Task: estimate the rev-vdW-DF2 result for interstitial C in the subsurface of Si-terminated C54-TiSi2(111) (axes a < b < c, 1.5 C atoms/nm², most stable site up to 2.15 Å deep) (remark: this method missed its lab check on pure metals; the clean surface is partly reconstructed; a host atom moved far off its site; reference state: a host atom moved far off its site).
Answer: ΔE vs. C(ads) 0.83 eV